Simulation summary

With r²SCAN+SOC, we obtain for the (110) face of Ir4Rh5 (I4/mmm) (11.4 Å thick layer) an electron work function of 5.4 eV.

Calculations on the (010) face of ordered Si1.5Ge0.5C (Cm) (9.3 Å thick layer) with DFT-PBEsol yield an electron work function of 4.6 eV.

Calculations on a (001)-oriented slab of Co2Ag2Cu (thickness ≈ 11 Å, indices referred to the ordered cell, Ni substituted for the outermost Ag) with DFT-HSE06 yield an electron work function of 4.1 eV.

Calculations on a nanosheet of TaMoS2Se2 (P2/m) (2 ML) with r²SCAN+D3(BJ) yield an electron work function of 5.6 eV.

Calculations on a nanosheet of NbSn2S6 (P-31m) (1 ML) with DFT-r2SCAN (remark: doubtful: the cells may differ in a second way, such as a distortion that only some of them made, so their differences needn't come from the stated change) yield an electron work function of 6.1 eV.

With DFT-r2SCAN, we obtain for the (100) face of Ta8Sn (I4/mmm) (19.6 Å thick layer) an electron work function of 4.0 eV.

Calculations on the (010) surface of CrRh5 (Cmmm) (16.8 Å film) with r²SCAN+rVV10 yield an electron work function of 5.0 eV.

Calculations on the (110) surface of MgRuGa (I4mm) (11.2 Å film) with HSEsol+SOC yield an electron work function of 4.3 eV.

Calculations on the (10-10) face of ScIrGa (P-62m) (12.1 Å thick layer) with DFT-HSE06 yield an electron work function of 3.4 eV.

Calculations on the (10-10) surface of Sc3PdAl3Si2 (P-62m) (11.4 Å film) with DFT-HSE06 yield an electron work function of 3.3 eV.

Calculations on a (0001)-oriented slab of Mn2Ga2Sn (thickness ≈ 15 Å, indices referred to the ordered cell, Al substituted for the outermost Ga) with DFT-r2SCAN yield an electron work function of 4.3 eV.

Calculations on the (110) face of TiRhCu (I4mm) (11.1 Å thick layer) with DFT-PBEsol yield an electron work function of 4.5 eV.

With DFT-HSE06, we obtain for the (110) face of TaMo8 (I4/mmm) (13.3 Å thick layer) an electron work function of 4.5 eV.

Calculations on the (010) face of NiV2Se4 (C2/m) (6.7 Å thick layer) with DFT (LDA) yield an electron work function of 5.1 eV.

Calculations on the (100) face of Zr2WGe2 (P4/mbm) (6.8 Å thick layer) with TASK yield an electron work function of 3.6 eV.

With DFT-HSE06, we obtain for the (100) surface of ScAgGa (Immm) (8.9 Å film) an electron work function of 4.3 eV.

Calculations on a nanosheet of WOF3 (Cmcm) (2 ML) with DFT-HSE06 yield an electron work function of 5.4 eV.

With r²SCAN+D4, we obtain for the (010) face of La6P5S (C2/m) (18.9 Å thick layer) an electron work function of 2.9 eV.

With DFT-r2SCAN, we obtain for the (100) surface of Fe3Pt2Ni (C2/m) (12.8 Å film) an electron work function of 4.9 eV.

Calculations on the (110) face of Ta4WC5 (I4/mmm) (8.8 Å thick layer) with MS0 yield an electron work function of 3.6 eV.

With DFT-r2SCAN, we obtain for a (001)-oriented slab of Ni5SnAs2 (approximately 11 Å thick, indexed in the unit cell of the ordered structure) an electron work function of 5.0 eV.

Calculations on the (10-10) face of PdPtGe (P6_3mc) (10.6 Å thick layer) with DFT-r2SCAN yield an electron work function of 4.8 eV.

With DFT (LDA), we obtain for the (10-10) face of CaSbF6 (R-3) (8.7 Å thick layer) an electron work function of 6.3 eV.

With DFT-r2SCAN, we obtain for a (11-20)-oriented slab of RhCo3Pt (thickness ~8 Å, Ni replacing the outermost Rh atoms) an electron work function of 4.7 eV.